compound & case & functional & remark & result \\
\hline
the gas-phase reaction Ru(C2H5)Cp(CO)2 + cyclo[OSiH2OSiH2] → Ru(OSiH2OSiH2CH2CH3)Cp(CO)2 & second reactant: a molecular model of a siloxane ring of two Si; surface modeled: silica & transition-state theory with Eckart tunneling on PW6B95-D3(BJ)//ωB97X-D3(BJ) & not checked against measurements; part of the path wasn't followed, so the barrier may be higher & log10(k∞/cm³ molecule⁻¹ s⁻¹) at 100 °C -39.6; log10(k∞/cm³ molecule⁻¹ s⁻¹) at 200 °C -34.4; log10(k∞/cm³ molecule⁻¹ s⁻¹) at 300 °C -31.0; log10(k∞/cm³ molecule⁻¹ s⁻¹) at 400 °C -28.6 \\
gas-phase abstraction Ir(MeCp)(chd) + CH3 → Ir(cyclo[C(CH2)CHCHCHCH])(chd) + CH4 & chd: 1,3-cyclohexadiene & transition-state theory with Eckart tunneling on r2SCAN-D4//ωB97X-D3(BJ) & not checked against measurements & log10(k∞/cm³ molecule⁻¹ s⁻¹) at 100 °C -17.0; log10(k∞/cm³ molecule⁻¹ s⁻¹) at 200 °C -16.4; log10(k∞/cm³ molecule⁻¹ s⁻¹) at 300 °C -15.9; log10(k∞/cm³ molecule⁻¹ s⁻¹) at 400 °C -15.6 \\
gas-phase silylation RhCp(CO)2 + SiH4 → Rh(SiH3)(CO)2 + CpH & - & transition-state theory with Eckart tunneling on PBE0-D3(BJ)//ωB97X-D3(BJ) & not checked against measurements; a lower saddle may exist & log10(k∞/cm³ molecule⁻¹ s⁻¹) at 100 °C -31.1; log10(k∞/cm³ molecule⁻¹ s⁻¹) at 200 °C -27.3; log10(k∞/cm³ molecule⁻¹ s⁻¹) at 300 °C -24.8; log10(k∞/cm³ molecule⁻¹ s⁻¹) at 400 °C -23.1 \\
the gas-phase reaction Ru(tmm)(CO)2 + HOSiH2OSiH2OH → RuH(OSiH2OSiH2OH)(tmm)(CO)2 & second reactant: a molecular model of a pair of neighbouring silanols; surface modeled: silica; tmm: trimethylenemethane & transition-state theory with Eckart tunneling on ωB97M-V//ωB97X-D3(BJ) & not checked against measurements; in ωB97M-V at 300 °C it's limited by the product's own Gibbs energy, so only an upper bound; the pair has a much lower bound form, so the molecule may stay on the site instead; the new group bends back onto the metal, which a surface may not allow; a proton relay through the neighboring OH wasn't searched, and can be far lower; a species has a lower, rearranged form; needs a change of spin, so may be far slower; a species is a high-lying triplet, not what would really form & log10 k (k in cm³ molecule⁻¹ s⁻¹, 100 °C, singlet path, high-pressure limit) -32.8; log10 k (k in cm³ molecule⁻¹ s⁻¹, 200 °C, singlet path, high-pressure limit) -29.1; log10 k (k in cm³ molecule⁻¹ s⁻¹, 300 °C, singlet path, high-pressure limit) -26.5; log10 k (k in cm³ molecule⁻¹ s⁻¹, 400 °C, singlet path, high-pressure limit) -24.7 \\
gas-phase ligand-exchange reaction Rh(CH₂CHCH₂)₃ + Al(CH₃)₂Cl → Rh(CH₂CHCH₂)₂Cl + Al(CH₂CHCH₂)(CH₃)₂ & - & transition-state theory with Eckart tunneling on ωB97M-V//ωB97X-D3(BJ) & not checked against measurements; in ωB97M-V at 300 °C it's limited by the products' separation, so only an upper bound & log10(k∞/cm³ molecule⁻¹ s⁻¹) at 100 °C -24.4; log10(k∞/cm³ molecule⁻¹ s⁻¹) at 200 °C -21.0; log10(k∞/cm³ molecule⁻¹ s⁻¹) at 300 °C -18.8; log10(k∞/cm³ molecule⁻¹ s⁻¹) at 400 °C -17.8 \\
gas-phase reaction MoOF4 + cyclo[NHSiH2NHSiH2] → MoO(cyclo[NSiH2NHSiH2])F3 + HF & second reactant: a molecular model of a silazane ring of two Si; surface modeled: silicon nitride & transition-state theory with Eckart tunneling on PW6B95-D3(BJ)//ωB97X-D3(BJ) (ωB97X-V for some structures) & not checked against measurements; a structure keeps a stray imaginary mode & log10(k∞/cm³ molecule⁻¹ s⁻¹) at 100 °C -17.8; log10(k∞/cm³ molecule⁻¹ s⁻¹) at 200 °C -17.2; log10(k∞/cm³ molecule⁻¹ s⁻¹) at 300 °C -16.8; log10(k∞/cm³ molecule⁻¹ s⁻¹) at 400 °C -16.5 \\
gas-phase abstraction Ru(chd)(CO)3 + NH2 → Ru(cyclo[CH2CHCHCHCHCH])(CO)3 + NH3 & chd: 1,3-cyclohexadiene & transition-state theory with Eckart tunneling on ωB97M-V//ωB97X-D3(BJ) & not checked against measurements & log10(k∞/cm³ molecule⁻¹ s⁻¹) at 100 °C -15.2; log10(k∞/cm³ molecule⁻¹ s⁻¹) at 200 °C -14.8; log10(k∞/cm³ molecule⁻¹ s⁻¹) at 300 °C -14.5; log10(k∞/cm³ molecule⁻¹ s⁻¹) at 400 °C -14.2 \\
gas-phase ligand-exchange reaction MoF₆ + Al(CH₃)₂Cl → MoClF₅ + Al(CH₃)₂F & - & transition-state theory with Eckart tunneling on PW6B95-D3(BJ)//ωB97X-D3(BJ) & not checked against measurements & log10(k∞/cm³ molecule⁻¹ s⁻¹) at 100 °C -15.8; log10(k∞/cm³ molecule⁻¹ s⁻¹) at 200 °C -15.5; log10(k∞/cm³ molecule⁻¹ s⁻¹) at 300 °C -15.3; log10(k∞/cm³ molecule⁻¹ s⁻¹) at 400 °C -15.2 \\
the gas-phase insertion SiH2I2 + SiCl2 → SiH2ISiCl2I & - & transition-state theory with Eckart tunneling on r2SCAN-D4//ωB97X-D3(BJ) & the same calculation in ωB97M-V missed its lab check on rates; may be far slower at low pressure & log10(k∞/cm³ molecule⁻¹ s⁻¹) at 100 °C -16.8; log10(k∞/cm³ molecule⁻¹ s⁻¹) at 200 °C -16.5; log10(k∞/cm³ molecule⁻¹ s⁻¹) at 300 °C -16.2; log10(k∞/cm³ molecule⁻¹ s⁻¹) at 400 °C -16.0 \\
gas-phase oxidative addition of SiH₄ to CoCl₂ to form CoH(SiH₃)Cl₂ & - & transition-state theory with Eckart tunneling on PBE0-D3(BJ)//ωB97X-D3(BJ) & the same calculation in ωB97M-V missed its lab check on rates; a lower saddle may exist; part of the path wasn't followed, so the barrier may be higher; needs a change of spin, so may be far slower; may be far slower at low pressure; a path in another spin may be far faster & log10 of the rate constant in cm³ molecule⁻¹ s⁻¹ (100 °C, sextet path, high-pressure limit) -61.3; log10 of the rate constant in cm³ molecule⁻¹ s⁻¹ (200 °C, sextet path, high-pressure limit) -50.7; log10 of the rate constant in cm³ molecule⁻¹ s⁻¹ (300 °C, sextet path, high-pressure limit) -43.7; log10 of the rate constant in cm³ molecule⁻¹ s⁻¹ (400 °C, sextet path, high-pressure limit) -38.8 \\
the gas-phase reaction Hf(CH3)2Cp2 + C6H5OH → Hf(OC6H5)(CH3)Cp2 + CH4 & second reactant: a molecular model of a phenolic hydroxyl; surface modeled: an oxidised carbon mask, or a resist & transition-state theory with Eckart tunneling on r2SCAN-D4//ωB97X-D3(BJ) & not checked against measurements & log10(k∞/cm³ molecule⁻¹ s⁻¹) at 100 °C -19.5; log10(k∞/cm³ molecule⁻¹ s⁻¹) at 200 °C -19.0; log10(k∞/cm³ molecule⁻¹ s⁻¹) at 300 °C -18.7; log10(k∞/cm³ molecule⁻¹ s⁻¹) at 400 °C -18.5 \\
gas-phase protolysis SiH3N(CH3)2 + CH3OH → SiH2(N(CH3)2)(OCH3) + H2 & - & transition-state theory with Eckart tunneling on r2SCAN-D4//ωB97X-D3(BJ) & the same calculation in ωB97M-V missed its lab check on rates & log10(k∞/cm³ molecule⁻¹ s⁻¹) at 100 °C -28.2; log10(k∞/cm³ molecule⁻¹ s⁻¹) at 200 °C -25.5; log10(k∞/cm³ molecule⁻¹ s⁻¹) at 300 °C -23.6; log10(k∞/cm³ molecule⁻¹ s⁻¹) at 400 °C -22.3 \\
gas-phase reaction MoOCl4 + SiH(OSiH3)3 → MoH(OSi(OSiH3)3)Cl4 & second reactant: a molecular model of a hydride; surface modeled: silica & transition-state theory with Eckart tunneling on ωB97M-V//ωB97X-D3(BJ) & not checked against measurements & log10(k∞/cm³ molecule⁻¹ s⁻¹) at 100 °C -28.5; log10(k∞/cm³ molecule⁻¹ s⁻¹) at 200 °C -25.9; log10(k∞/cm³ molecule⁻¹ s⁻¹) at 300 °C -24.2; log10(k∞/cm³ molecule⁻¹ s⁻¹) at 400 °C -22.9 \\
vapor-phase Si₂H₆ addition to MoO₂F₂ producing MoO(SiH₃O)(SiH₃)F₂ & - & transition-state theory with Eckart tunneling on PBE0-D3(BJ)//ωB97X-D3(BJ) & not checked against measurements; may be far slower at low pressure & log10(k∞/cm³ molecule⁻¹ s⁻¹) at 100 °C -29.9; log10(k∞/cm³ molecule⁻¹ s⁻¹) at 200 °C -26.7; log10(k∞/cm³ molecule⁻¹ s⁻¹) at 300 °C -24.6; log10(k∞/cm³ molecule⁻¹ s⁻¹) at 400 °C -23.1 \\
the gas-phase reaction WF6 + SiH(OSiH3)3 → WHF5 + SiF(OSiH3)3 & second reactant: a molecular model of a hydride; surface modeled: silica & transition-state theory with Eckart tunneling on ωB97M-V//ωB97X-D3(BJ) & not checked against measurements & log10(k∞/cm³ molecule⁻¹ s⁻¹) at 100 °C -28.5; log10(k∞/cm³ molecule⁻¹ s⁻¹) at 200 °C -25.7; log10(k∞/cm³ molecule⁻¹ s⁻¹) at 300 °C -23.8; log10(k∞/cm³ molecule⁻¹ s⁻¹) at 400 °C -22.5 \\
the gas-phase reaction MoOCl4 + Si(OH)(OSiH3)3 → MoO(OH)Cl3 + SiCl(OSiH3)3 & second reactant: a molecular model of a lone silanol; surface modeled: silica & transition-state theory with Eckart tunneling on PBE0-D3(BJ)//ωB97X-D3(BJ) & not checked against measurements & log10(k∞/cm³ molecule⁻¹ s⁻¹) at 100 °C -25.5; log10(k∞/cm³ molecule⁻¹ s⁻¹) at 200 °C -23.8; log10(k∞/cm³ molecule⁻¹ s⁻¹) at 300 °C -22.6; log10(k∞/cm³ molecule⁻¹ s⁻¹) at 400 °C -21.8 \\
gas-phase ligand-exchange reaction MoOCl₄ + SiH(CH₃)₃ → MoH(O)Cl₃ + SiCl(CH₃)₃ & - & transition-state theory with Eckart tunneling on PBE0-D3(BJ)//ωB97X-D3(BJ) & not checked against measurements & log10(k∞/cm³ molecule⁻¹ s⁻¹) at 100 °C -21.0; log10(k∞/cm³ molecule⁻¹ s⁻¹) at 200 °C -19.7; log10(k∞/cm³ molecule⁻¹ s⁻¹) at 300 °C -18.8; log10(k∞/cm³ molecule⁻¹ s⁻¹) at 400 °C -18.2 \\
the gas-phase protolysis MoCl5 + HI → MoCl4I + HCl & - & transition-state theory with Eckart tunneling on PBE0-D3(BJ)//ωB97X-D3(BJ) & the same calculation in ωB97M-V missed its lab check on rates & log10(k∞/cm³ molecule⁻¹ s⁻¹) at 100 °C -15.5; log10(k∞/cm³ molecule⁻¹ s⁻¹) at 200 °C -15.1; log10(k∞/cm³ molecule⁻¹ s⁻¹) at 300 °C -14.8; log10(k∞/cm³ molecule⁻¹ s⁻¹) at 400 °C -14.6 \\
gas-phase abstraction reaction of RuCl₄ with SiH₃ to give RuCl₃ and SiH₃Cl & - & transition-state theory with Eckart tunneling on ωB97M-V//ωB97X-D3(BJ) & not checked against measurements; in ωB97M-V at 300 °C it's limited by collisions, so only an upper bound; a ground state's spin is unsure; needs a change of spin, so may be far slower; overstated, as the saddle lies below the reactants & log10 of the high-pressure-limit rate constant (cm³ molecule⁻¹ s⁻¹) at 100 °C on the quartet surface -9.4; log10 of the high-pressure-limit rate constant (cm³ molecule⁻¹ s⁻¹) at 200 °C on the quartet surface -9.3; log10 of the high-pressure-limit rate constant (cm³ molecule⁻¹ s⁻¹) at 300 °C on the quartet surface -9.3; log10 of the high-pressure-limit rate constant (cm³ molecule⁻¹ s⁻¹) at 400 °C on the quartet surface -9.2 \\
gas-phase ligand-exchange reaction MoOCl₃ + SiH₂I₂ → MoOCl₂I + SiH₂ClI & - & transition-state theory with Eckart tunneling on PBE0-D3(BJ)//ωB97X-D3(BJ) & not checked against measurements & log10(k∞/cm³ molecule⁻¹ s⁻¹) at 100 °C -18.7; log10(k∞/cm³ molecule⁻¹ s⁻¹) at 200 °C -18.1; log10(k∞/cm³ molecule⁻¹ s⁻¹) at 300 °C -17.8; log10(k∞/cm³ molecule⁻¹ s⁻¹) at 400 °C -17.5 \\
vapor-phase H₂ addition to WOCl₄ producing WH(OH)Cl₄ & - & transition-state theory with Eckart tunneling on CCSD(T)//ωB97X-D3(BJ) & not checked against measurements; may be far slower at low pressure; its basis overbinds saddles with such heavy atoms, so the barrier is probably too low & log10(k∞/cm³ molecule⁻¹ s⁻¹) at 100 °C -39.3; log10(k∞/cm³ molecule⁻¹ s⁻¹) at 200 °C -33.8; log10(k∞/cm³ molecule⁻¹ s⁻¹) at 300 °C -30.0; log10(k∞/cm³ molecule⁻¹ s⁻¹) at 400 °C -27.3 \\
the gas-phase protolysis WF6 + N2H4 → W(NH2NH)F5 + HF & - & transition-state theory with Eckart tunneling on r2SCAN-D4//ωB97X-D3(BJ) & the same calculation in ωB97M-V missed its lab check on rates & log10(k∞/cm³ molecule⁻¹ s⁻¹) at 100 °C -22.9; log10(k∞/cm³ molecule⁻¹ s⁻¹) at 200 °C -21.0; log10(k∞/cm³ molecule⁻¹ s⁻¹) at 300 °C -19.7; log10(k∞/cm³ molecule⁻¹ s⁻¹) at 400 °C -18.8 \\
gas-phase oxidative addition of SiH₂Cl₂ to Ir(CH₂CHCH₂)(CO)₂ to form IrH(CH₂CHCH₂)(SiHCl₂)(CO)₂ & - & transition-state theory with Eckart tunneling on ωB97M-V//ωB97X-D3(BJ) & this method missed its lab check on rates; overstated, as the saddle lies below the reactants; may be far slower at low pressure & log10(k∞/cm³ molecule⁻¹ s⁻¹) at 100 °C -14.9; log10(k∞/cm³ molecule⁻¹ s⁻¹) at 200 °C -15.0; log10(k∞/cm³ molecule⁻¹ s⁻¹) at 300 °C -15.0; log10(k∞/cm³ molecule⁻¹ s⁻¹) at 400 °C -15.0 \\
the gas-phase reaction Si(CH3)2(N(CH3)2)2 + Si(NH2)4 → Si(CH3)2(N(CH3)2)(NHSi(NH2)3) + HN(CH3)2 & second reactant: a molecular model of an amino group; surface modeled: silicon nitride & transition-state theory with Eckart tunneling on PW6B95-D3(BJ)//ωB97X-D3(BJ) & not checked against measurements & log10(k∞/cm³ molecule⁻¹ s⁻¹) at 100 °C -35.5; log10(k∞/cm³ molecule⁻¹ s⁻¹) at 200 °C -31.5; log10(k∞/cm³ molecule⁻¹ s⁻¹) at 300 °C -28.8; log10(k∞/cm³ molecule⁻¹ s⁻¹) at 400 °C -27.0 \\
the gas-phase ligand exchange CuCl + SiH(CH3)3 → CuH + SiCl(CH3)3 & - & transition-state theory with Eckart tunneling on ωB97M-V//ωB97X-D3(BJ) & not checked against measurements; overstated, as the saddle lies below the reactants; the pair may be trapped as a complex & log10(k∞/cm³ molecule⁻¹ s⁻¹) at 100 °C -13.8; log10(k∞/cm³ molecule⁻¹ s⁻¹) at 200 °C -13.7; log10(k∞/cm³ molecule⁻¹ s⁻¹) at 300 °C -13.6; log10(k∞/cm³ molecule⁻¹ s⁻¹) at 400 °C -13.6 \\
silyl-transfer reaction AlF₃ + SiH₂Cl₂ → Al(SiHCl₂)F₂ + HF in the gas phase & - & transition-state theory with Eckart tunneling on PBE0-D3(BJ)//ωB97X-D3(BJ) & not checked against measurements & log10(k∞/cm³ molecule⁻¹ s⁻¹) at 100 °C -34.8; log10(k∞/cm³ molecule⁻¹ s⁻¹) at 200 °C -30.3; log10(k∞/cm³ molecule⁻¹ s⁻¹) at 300 °C -27.4; log10(k∞/cm³ molecule⁻¹ s⁻¹) at 400 °C -25.3 \\
gas-phase reaction Ru(dmbd)(CO)2 + cyclo[NHSiH2NHSiH2] → RuH(cyclo[NSiH2NHSiH2])(dmbd)(CO)2 & second reactant: a molecular model of a silazane ring of two Si; surface modeled: silicon nitride; dmbd: 2,3-dimethylbutadiene & transition-state theory with Eckart tunneling on ωB97M-V//ωB97X-D3(BJ) & not checked against measurements; the pair has a much lower bound form, so the molecule may stay on the site instead; a structure keeps a stray imaginary mode; part of the path wasn't followed, so the barrier may be higher & log10(k∞/cm³ molecule⁻¹ s⁻¹) at 100 °C -23.4; log10(k∞/cm³ molecule⁻¹ s⁻¹) at 200 °C -21.8; log10(k∞/cm³ molecule⁻¹ s⁻¹) at 300 °C -20.7; log10(k∞/cm³ molecule⁻¹ s⁻¹) at 400 °C -19.9 \\
gas-phase ligand-exchange reaction PtCl₂(CO)₂ + SiH₂Cl₂ → PtHCl(CO)₂ + SiHCl₃ & - & transition-state theory with Eckart tunneling on r2SCAN-D4//ωB97X-D3(BJ) & not checked against measurements & log10(k∞/cm³ molecule⁻¹ s⁻¹) at 100 °C -29.2; log10(k∞/cm³ molecule⁻¹ s⁻¹) at 200 °C -26.3; log10(k∞/cm³ molecule⁻¹ s⁻¹) at 300 °C -24.3; log10(k∞/cm³ molecule⁻¹ s⁻¹) at 400 °C -22.9 \\
gas-phase reaction HF + Si(NH2)4 → NH3 + SiF(NH2)3 & second reactant: a molecular model of an amino group; surface modeled: silicon nitride & transition-state theory with Eckart tunneling on PW6B95-D3(BJ)//ωB97X-D3(BJ) & not checked against measurements; part of the path wasn't followed, so the barrier may be higher; overstated, as the saddle lies below the reactants & log10(k∞/cm³ molecule⁻¹ s⁻¹) at 100 °C -13.7; log10(k∞/cm³ molecule⁻¹ s⁻¹) at 200 °C -13.6; log10(k∞/cm³ molecule⁻¹ s⁻¹) at 300 °C -13.5; log10(k∞/cm³ molecule⁻¹ s⁻¹) at 400 °C -13.4 \\
the gas-phase reaction HF + cyclo[CH2SiH2CH2SiH2] → CH3SiH2CH2SiH2F & second reactant: a molecular model of a carbosilane ring of two Si; surface modeled: a low-k organosilicate & transition-state theory with Eckart tunneling on r2SCAN-D4//ωB97X-D3(BJ) & not checked against measurements & log10(k∞/cm³ molecule⁻¹ s⁻¹) at 100 °C -24.2; log10(k∞/cm³ molecule⁻¹ s⁻¹) at 200 °C -21.8; log10(k∞/cm³ molecule⁻¹ s⁻¹) at 300 °C -20.2; log10(k∞/cm³ molecule⁻¹ s⁻¹) at 400 °C -19.0 \\
gas-phase ligand-exchange reaction MoF₅ + Si₂H₆ → MoHF₄ + SiH₃SiH₂F & - & transition-state theory with Eckart tunneling on PBE0-D3(BJ)//ωB97X-D3(BJ) (ωB97X-V for some structures) & not checked against measurements & log10(k∞/cm³ molecule⁻¹ s⁻¹) at 100 °C -20.8; log10(k∞/cm³ molecule⁻¹ s⁻¹) at 200 °C -19.5; log10(k∞/cm³ molecule⁻¹ s⁻¹) at 300 °C -18.6; log10(k∞/cm³ molecule⁻¹ s⁻¹) at 400 °C -17.9 \\
gas-phase reaction Ru(C2H5)Cp(CO)2 + cyclo[CH2SiH2CH2SiH2] → Ru(CH2SiH2CH2SiH2CH2CH3)Cp(CO)2 & second reactant: a molecular model of a carbosilane ring of two Si; surface modeled: a low-k organosilicate & transition-state theory with Eckart tunneling on PW6B95-D3(BJ)//ωB97X-D3(BJ) & not checked against measurements; part of the path wasn't followed, so the barrier may be higher & log10(k∞/cm³ molecule⁻¹ s⁻¹) at 100 °C -46.3; log10(k∞/cm³ molecule⁻¹ s⁻¹) at 200 °C -39.8; log10(k∞/cm³ molecule⁻¹ s⁻¹) at 300 °C -35.6; log10(k∞/cm³ molecule⁻¹ s⁻¹) at 400 °C -32.6 \\